Computed values

We ran r²SCAN on Nb6PdAu (Cmmm) and found that its formation energy is -0.1 eV per atom. We ran r2SCAN+rVV10 shifted to the HSE06 gap on Ba4BiAsO (I4mm) and found that its refractive index at 589 nm (across c) is 3.33 and its refractive index at 589 nm (along c) is 3.73. We ran r2SCAN+rVV10 on RbTl3Br4 (Cmmm) and found that its electrons per atom (filled shells, Rb 4p) is 6.0, its band centre from the valence band top (filled shells, Rb 4p) is -9.98 eV, its electrons per atom (filled shells, Tl 6s) is 2.0, its band centre from the valence band top (filled shells, Tl 6s) is -3.85 eV, its electrons per atom (filled shells, Tl 6p) is 0.8 and its electrons per atom (filled shells, Br 4p) is 5.5. We ran r²SCAN on BaMgIn6 (P4/mmm) and found that its reflectance (450 nm) is 67 %, its reflectance (550 nm) is 65 %, its reflectance (633 nm) is 66 % and its reflectance (650 nm) is 66 %. When Ba5InAl5 (P-6m2) is calculated with r²SCAN, the shear modulus is 17.7 GPa, the Young's modulus is 44.1 GPa, the Poisson ratio is 0.24, the density is 4.28 g/cm³, the hydrostatic bulk modulus is 28.5 GPa and the universal anisotropy index is 0.08. We ran r²SCAN on Zr2CuAu (P4mm) and found that its field gradient Vzz (Cu) is -1.96 ×10²¹ V/m², its field gradient's asymmetry (Cu) is 0.00, its quadrupole coupling size (Cu) is 10.4 MHz and its highest NQR line (Cu) is 5.21 MHz. When Hf2NiSb (P21/m) is calculated with r²SCAN, the site moments (Ni) is 0.13 μB. We ran r²SCAN on Y2Ru4IrB4 (Fmmm) and found that its shear modulus is 88.4 GPa, its Young's modulus is 232 GPa, its Poisson ratio is 0.31, its density is 9.03 g/cm³, its hydrostatic bulk modulus is 204 GPa and its universal anisotropy index is 0.18.